{"formula": "hydrogen interstitial (H_i) in a-In-Ga-Zn-O with In:Ga:Zn = 1:3:6", "case": "charge -1, as a hydroxyl whose O is bonded to Zn at 1.92 Å, Zn at 2.05 Å, with the next O 1.76 Å from H", "xc": "DFT-r2SCAN", "remark": "a learned potential made the glass; this method's wavenumbers just missed their lab check", "harmonic O-H stretching frequency [cm⁻¹]": 3355, "r(O–H) [Å]": 0.982, "net Bader charge of H [e]": 0.60}
{"formula": "hydrogen interstitial (H_i) in a-In-Ga-Zn-O with In:Ga:Zn = 2:3:1", "case": "charge +1, as a hydroxyl whose O is bonded to In at 2.20 Å, In at 2.22 Å, with the next O 2.02 Å from H", "xc": "DFT-r2SCAN", "remark": "a learned potential made the glass; this method's wavenumbers just missed their lab check", "harmonic O-H stretching frequency [cm⁻¹]": 3609, "r(O–H) [Å]": 0.974, "net Bader charge of H [e]": 0.60}
{"formula": "interstitial H in amorphous In-Ga-Zn oxide (In:Ga:Zn = 2:1:2)", "case": "charge -1, as a hydroxyl whose O is bonded to Zn at 1.94 Å, Zn at 2.03 Å, In at 2.43 Å, with the next O 2.07 Å from H", "xc": "DFT-r2SCAN", "remark": "a learned potential made the glass; this method's wavenumbers just missed their lab check", "harmonic O-H stretching frequency [cm⁻¹]": 3551, "r(O–H) [Å]": 0.973, "net Bader charge of H [e]": 0.56}
{"formula": "interstitial H in amorphous In-Ga-Zn oxide (In:Ga:Zn = 5:1:3)", "case": "charge +1, as a hydroxyl whose O is bonded to Zn at 2.03 Å, In at 2.36 Å, In at 2.39 Å, with the next O 2.27 Å from H", "xc": "DFT-r2SCAN", "remark": "a learned potential made the glass; this method's wavenumbers just missed their lab check", "harmonic O-H stretching frequency [cm⁻¹]": 3705, "r(O–H) [Å]": 0.969, "net Bader charge of H [e]": 0.57}